Computed values

[HSE06] YSc3Te6 (P21/m, monoclinic): theoretical direct band gap = 0.63 eV, theoretical band gap including spin-orbit coupling = 0.43 eV, theoretical smallest direct gap including spin–orbit coupling (SOC) = 0.45 eV
[r2SCAN] PdSiS (Pca21, orthorhombic): theoretical direct band gap = 1.02 eV
[r2SCAN+U] K2CaPu3O12 (P-1, triclinic): theoretical direct band gap = 1.65 eV, theoretical band gap including spin-orbit coupling = 1.16 eV
[HSE06] CuMnFe4O8 (F-43m, cubic): theoretical direct band gap = 1.88 eV
[HSE06] Li6FeBr6Cl2 (I4/mmm): theoretical direct band gap = 3.86 eV
[HSE06] CrC3N3H6S6 (R-3, rhombohedral): theoretical direct band gap = 3.54 eV
[HSE06] SnN2I2 (C2/m, monoclinic): theoretical direct band gap = 2.99 eV, theoretical band gap including spin-orbit coupling = 2.52 eV, theoretical smallest direct gap including spin–orbit coupling (SOC) = 2.75 eV
[HSE06] Ba2MnPdO6 (R-3m, rhombohedral): theoretical direct band gap = 1.73 eV
[GW (G0W0 from r2SCAN)] ordered Sn0.25Ge0.25Si0.5 (I-42d, tetragonal): theoretical direct band gap = 1.32 eV, Z factor at the valence band edge = 0.77, renormalisation factor Z at the conduction-band minimum = 0.78, theoretical band gap including spin-orbit coupling = 1.08 eV, theoretical smallest direct gap including spin–orbit coupling (SOC) = 1.25 eV
[HSE06] CsInP2Se7 (C2, monoclinic): theoretical direct band gap = 2.24 eV, theoretical band gap including spin-orbit coupling = 2.21 eV
[HSE06] C12H18Co3N4O18 (P-1, triclinic): theoretical direct band gap = 3.09 eV
[r2SCAN] SrY2PdO6 (P21/c): theoretical direct band gap = 2.22 eV
[r2SCAN] CdSbS2Cl (Pnma, orthorhombic): theoretical direct band gap = 2.02 eV, theoretical band gap including spin-orbit coupling = 1.91 eV
[HSE06] MgInAlSe4 (I-4, tetragonal): theoretical direct band gap = 2.90 eV, theoretical band gap including spin-orbit coupling = 2.81 eV
[r2SCAN] YVIr2Sb2 (Pmn21, orthorhombic): theoretical direct band gap = 0.88 eV, theoretical band gap including spin-orbit coupling = 0.45 eV
[HSE06] C13H15ClN2O4 (P-1, triclinic): theoretical direct band gap = 2.60 eV, theoretical band gap including spin-orbit coupling = 2.54 eV
[r2SCAN+rVV10] AgSnAsTe3 (P21/m, monoclinic): theoretical direct band gap = 0.66 eV, theoretical band gap including spin-orbit coupling = 0.37 eV
[HSE06] CsPrTiS4 (P21/m, monoclinic) (remark: 4f levels left out): theoretical direct band gap = 3.14 eV
[HSE06] Na2S2O5 (P21/c, monoclinic): theoretical direct band gap = 4.90 eV, theoretical band gap including spin-orbit coupling = 4.89 eV
[HSE06] Cs2OsBrCl5 (I4mm): theoretical direct band gap = 1.49 eV
[r2SCAN+rVV10] C11H8AgN5O3 (P-1, triclinic): theoretical direct band gap = 2.23 eV
[HSE06] NaRh2O4 (Pnma): theoretical direct band gap = 0.17 eV
[HSE06] Na3Sc3RhO8 (R-3m, rhombohedral): theoretical direct band gap = 1.72 eV
[HSE06] Cs2OsO2Cl4 (I4/mmm, tetragonal): theoretical direct band gap = 3.10 eV, theoretical band gap including spin-orbit coupling = 3.03 eV, theoretical smallest direct gap including spin–orbit coupling (SOC) = 3.03 eV